Computed values

reaction Ir(EtCp)(chd)* → Ir(EtCp)* + chd* on Ir(211) precovered with 1.6 (EtCp) per nm², 1.82 nm² cell, chd: 1,3-cyclohexadiene / RPBE//rev-vdW-DF2 (remark: it binds differently on the clean surface; the clean surface's value is doubtful) / transition-state destabilization relative to the clean surface, both energies referenced to the gas (positive = less stable): 2.96 eV
reaction Mo(Cp)* → Mo* + (Cp)* on Mo(110) precovered with 10.7 O per nm², surface cell area 1.12 nm² / r²SCAN+rVV10//rev-vdW-DF2 (remark: the same calculation in rev-vdW-DF2 missed its lab check on clean surfaces' barriers; the layer has a lower arrangement that the search missed; the saddle has no imaginary mode on a rigid slab; the layer rearranges into a higher form than its reference, and a lower one may exist; DFT didn't follow the whole path; it binds differently on the clean surface) / transition-state destabilization relative to the clean surface, both energies referenced to the gas (positive = less stable): 2.86 eV